Computed values

Compound & System & Functional & Remark & Segregation energy from a substitutional site in bulk Mo (negative if bound) [eV] \\
\hline
bcc Mo Σ13 (510)[001] symmetric tilt grain boundary containing Re & on a Mo site at a distance of 3.0 Å from the grain boundary plane, 1 solute atom per 0.76 nm² of boundary & DFT-r2SCAN & this method missed its lab check & -0.10 \\